amorphous In-Ga-O with In:Ga = 2:1, O atom (bonded to 2 In and 1 Ga; 3.58 Å from the defect) at an O vacancy (charge +2; the missing O was bonded to 2 In and 1 Ga; nearest metals Ga at 2.0 Å, In at 2.3 Å, In at 2.6 Å, Ga at 2.9 Å and Ga at 3.7 Å)
functional: HSE06 on r2SCAN geometries
remark: such values missed their lab check; a learned potential made the glass
¹⁷O C_Q: 4.13 MHz